Calculations on a Ga atom (neighbours O at 1.87, 1.91, 1.91 and 2.00 Å; H at 1.74 Å; nearest metal Ga at 2.86 Å; 1.74 Å from the defect) at an O vacancy holding one H (charge +1; as H on metal; the missing O was bonded to 3 Ga; nearest metals Ga at 1.8 Å, Ga at 1.9 Å, Ga at 2.4 Å, Ga at 3.3 Å and Ga at 3.6 Å) in non-crystalline Ga₂O₃ with r2SCAN ΔSCF (remark: not checked against measurements; a learned potential made the glass; without the cell's charged background, about 0.2 eV higher per unit of positive charge) yield a core-electron binding energy shift ΔCEBE of Ga 2p from the Ga mean in the defect-free film of 0.34 eV.
Calculations on a Ga atom (neighbours O at 1.80, 1.83 and 1.90 Å; H at 1.64 Å; nearest metal Zn at 3.07 Å; 1.64 Å from the defect) at an O vacancy holding two H (charge +2; as one H on metal and a hydroxyl; the missing O was bonded to 2 Ga and 1 Zn; nearest metals Ga at 1.8 Å, Zn at 1.9 Å, Ga at 2.4 Å, In at 2.8 Å and Zn at 3.6 Å) in amorphous InGaZnO4 (cooled at 270 K/ps) with HSE06 ΔSCF on r2SCAN geometries (remark: not checked against measurements; a learned potential made the glass; includes a lasting rearrangement of the glass; without the cell's charged background, about 0.2 eV higher per unit of positive charge) yield a core-electron binding energy shift ΔCEBE of Ga 2p from the Ga mean in the defect-free film of 0.34 eV.